Calculated properties

Crystal & System & Theory & Remark & Initial-state O 1s binding-energy shift (relative to its element's mean in the defect-free film) [eV] & Initial-state O 1s binding-energy shift (relative to the same atom without the defect) [eV] \\
\hline
non-crystalline Ga-Zn oxide of metal composition Ga:Zn = 2:1 & O atom (bonded to 3 Ga and 1 Zn; to 2 Ga and 1 Zn without the defect; 2.86 Å from the defect) at interstitial H (charge -1; as a hydroxyl; nearest metals Ga at 2.4 Å, Zn at 2.5 Å, Ga at 2.7 Å, Zn at 2.8 Å and Ga at 2.9 Å) & r²SCAN & not checked against measurements; a learned potential made the glass; metals trap two of the electrons; includes a lasting rearrangement of the glass; without the cell's charged background, about 0.2 eV higher per unit of positive charge; with the core hole its sign may differ & -0.12 & 0.17 \\
non-crystalline In-Zn oxide of metal composition In:Zn = 2:1 & O atom (of a hydroxyl; neighbours Zn at 2.12 Å (which has 4 O), In at 2.17 Å (6 O), In at 2.30 Å (6 O); H at 0.979 Å; 0.98 Å from the defect) at interstitial H (charge -1; as a hydroxyl; nearest metals Zn at 2.5 Å, In at 2.5 Å, Zn at 2.5 Å, In at 2.9 Å and Zn at 3.1 Å) & r²SCAN & not checked against measurements; a learned potential made the glass; it may ionize in a larger cell; metals trap two of the electrons, and in HSE06 such forms are almost never as stable as charge +1; without the cell's charged background, about 0.2 eV higher per unit of positive charge; with the core hole its sign may differ & 0.64 & 1.47 \\
non-crystalline In-Ga oxide of metal composition In:Ga = 1:5 & O atom (bonded to 4 Ga; 3.28 Å from the defect) at interstitial H (charge -1; as H on metal; nearest metals Ga at 1.9 Å, In at 1.9 Å, Ga at 3.0 Å, Ga at 3.2 Å and Ga at 3.5 Å) & r²SCAN & not checked against measurements; a learned potential made the glass; usually not the lowest form at this charge; without the cell's charged background, about 0.2 eV higher per unit of positive charge; with the core hole its sign may differ & -0.12 & 0.10 \\
amorphous In-Ga-Zn oxide (In:Ga:Zn = 1:4:1) & O atom (bonded to 1 In and 2 Ga; to 1 In, 2 Ga and 1 Zn without the defect; 2.90 Å from the defect) at an O vacancy holding two H (charge 0; as two H on metals; the missing O was bonded to 2 Ga and 1 Zn; nearest metals Ga at 1.8 Å, Ga at 2.4 Å, Zn at 2.6 Å, Ga at 3.0 Å and Ga at 3.6 Å) & r²SCAN & not checked against measurements; a learned potential made the glass; includes a lasting rearrangement of the glass; with the core hole its sign may differ & -0.35 & -0.06 \\